DFT results

formula & symmetry & case & functional & remark & result \\
\hline
SiHI2/CoSi2(111) (Si termination, CH2CHCH2 precoverage 6.3 nm⁻²) & - & surface cell area 1.12 nm² & optB88-vdW//rev-vdW-DF2 & the same calculation in rev-vdW-DF2 missed its lab check on clean surfaces; the surface itself rearranges; only a state on top of the layer, and a chemisorbed one may have been missed; the search may have missed a lower arrangement of the layer & formation energy relative to HI(g), SiH4(g) and H2(g) -0.83 eV \\
ZrO2(-111) (monoclinic, hydroxylated, bridging OH at 4.5 nm⁻²) & - & Al atom (bonded to 3 Cl, and to 2 O of the surface) of intact adsorbed AlCl3, adsorbate coverage of 0.75 per nm² & r2SCAN ΔSCF on r2SCAN+rVV10 geometries & not checked against measurements; a bond of the surface opens & Al 2p3/2 CLS relative to Al coordinated to 3 Cl in an isolated AlCl3 molecule -3.35 eV; Al 2p3/2 XPS shift due to initial-state effects, relative to Al with 3 bonded Cl neighbors in AlCl3 vapor -1.98 eV; core-hole screening part of the Al 2p3/2 CLS relative to Al coordinated to 3 Cl in an isolated AlCl3 molecule -1.37 eV \\
amorphous mixed oxide of indium, gallium and zinc in the atomic proportions 1:2:1 & - & O atom (bonded to 1 In, 1 Ga and 1 Zn at 1.88 to 2.07 Å), defect-free, melt-quenched sample 7 & HSE06 on r2SCAN geometries & such values missed their lab check; a learned potential made the glass & NQCC C_Q for ¹⁷O 5.97 MHz \\
orthorhombic dimolybdenum carbide (Mo2C) & Pbcn, No. 60 & vacancy-mediated migration of K, substituting for Mo, with an Mo vacancy partner, cell setting a < c < b, rich conditions bounded by the elemental phases or by spontaneous vacancy formation, other compounds neglected & RPBE on r2SCAN geometries & the same calculation in r2SCAN missed its lab check; diffusion in real samples may be far faster & E_a for diffusion, equilibrium c_v, Mo-rich 4.54 eV; E_a for diffusion, equilibrium c_v, C-rich 4.26 eV \\
Ti2N & P42/mnm & B trapped at a vacancy of N, B next to 6 Ti & r2SCAN & not checked against measurements & E_b of interstitial B to the vacancy (no ZPE, E_b > 0 for attraction) 1.94 eV; vacancy trapping energy of interstitial boron with zero-point correction (positive when trapping is favorable) 1.94 eV \\
amorphous In-Ga oxide (In:Ga = 1:5) & - & O atom (bonded to 3 Ga; 2.84 Å from the defect) at an O vacancy (charge +2; the missing O was bonded to 3 Ga; nearest metals Ga at 2.1 Å, Ga at 2.4 Å, Ga at 3.0 Å, Ga at 3.1 Å and Ga at 3.6 Å) & HSE06 on r2SCAN geometries & such values missed their lab check; a learned potential made the glass; includes a lasting rearrangement of the glass & NQCC C_Q for ¹⁷O 4.98 MHz \\
cubic Y2O3 & Ia-3 & Sb on Y's site, on the Y site with 6 O neighbours at a mean 2.28 Å, net spin 1 μB at charge -3 and 0 μB at charge -4 & r2SCAN + one-dimensional multiphonon theory with HSE06 coupling & it has rearranged away from the named sites; one charge is never the lowest (negative U); the same atoms are lower as another defect; the repulsion is overstated; such values missed their lab check badly, and real capture can be far faster & direct multiphonon electron capture cross-section at room temperature, charge state -3 8.4e-22 cm² \\
InP(001)-2×4 mixed-dimer surface, clean & - & reaction Bi(CH3)3(g) → Bi(CH3)2* + CH3* (dissociative adsorption; Bi(CH3)2 goes to the In atom and CH3 to the P atom) at the two atoms of one dimer (bare In and bare P), 2.77 nm² supercell & transition-state theory on HSE06-D3(BJ)//r2SCAN+rVV10 & r2SCAN+rVV10 missed its lab check on barriers & log10 of the pseudo-first-order rate constant (s⁻¹) for reaction of a free site with the gas at 1 Torr and 400 °C -9.9; log10 of the pseudo-first-order rate constant (s⁻¹) for reaction of a free site with the gas at 1 Torr and 550 °C -7.7; log10 of the pseudo-first-order rate constant (s⁻¹) for reaction of a free site with the gas at 1 Torr and 700 °C -6.2; base-10 log of the elementary-step rate constant, in s⁻¹, from the adsorbed initial state at 400 °C -4.2; base-10 log of the elementary-step rate constant, in s⁻¹, from the adsorbed initial state at 550 °C -1.1; base-10 log of the elementary-step rate constant, in s⁻¹, from the adsorbed initial state at 700 °C 1.0 \\
amorphous ZrO2 film on amorphous Al2O3 & - & O vacancy (charge +1; spin moment 1 μB; 0.1 Å into the amorphous Al2O3 from the interface; nearest its centre are O at 0.3 Å, Al at 1.8 Å and Zr at 2.1 Å) in a stack & PBEsol on HSE06 geometries & atoms' shifts narrowly missed their lab check; one small model of the interface; atoms move off their sites; the defect has rebonded away from its first site & initial-state contribution to the defect-induced O 1s binding-energy shift ΔE_B of an individual atom 2.9 Å from the defect center (algebraically lower of 2 distinct shifts at that distance) 0.36 eV; defect-induced initial-state O 1s binding-energy shift for one atom 2.9 Å from the defect center (higher-valued of 2 site types at that distance) 0.54 eV; defect-induced initial-state ΔE_B(O 1s) for one atom at a distance of 3.0 Å from the defect center 0.30 eV; defect-induced O 1s XPS binding energy shift in the initial-state approximation for an atom located 3.1 Å from the center of the defect, ranked 3rd of the 3 types there in descending order of value 0.16 eV; initial-state O 1s core-level shift (CLS) in binding energy due to the defect for a single atom at 3.1 Å from its centre (2nd highest in value of 3 inequivalent sites there) 0.40 eV; initial-state O 1s BE shift due to the defect for the atom with the highest of 3 distinct values 3.1 Å from its center 0.48 eV \\
planar-constrained hexagonal h-AlN with 8.33% of the cations replaced by Ca and 8.33% by Sn & - & σ = 0, single SQS configuration, Al40Ca4Sn4N48 & r2SCAN+rVV10 & - & cell volume per cation 21.20 Å^3; axial ratio c/a 1.272 \\
the reaction NH3* + O* → NH2* + OH* on Ir(111) precovered with 6.8 CN per nm² & - & 1.03 nm² cell & rev-vdW-DF2 & not checked against measurements; the layer rearranges into a higher form than its reference, and a lower one may exist; the search may have missed a lower arrangement of the layer & reaction energy E_rxn, non-interacting separate adsorbates 0.89 eV \\
alpha-cristobalite SiO2 (101) surface carrying 4.9 × 10¹⁴ single silanols/cm² & - & band of the O-H stretch of weakly hydrogen-bonded OH bonded to Si (the lower in wavenumber of 2 such; one mode per cell) at the reacting site before the step O-H* + Hf(NEt2)4 → O-Hf(NEt2)3* + HNEt2, cell area 1.6 nm² & PBEsol & such values missed their lab check in r2SCAN+rVV10 & vibrational frequency in the harmonic approximation 3493 1/cm \\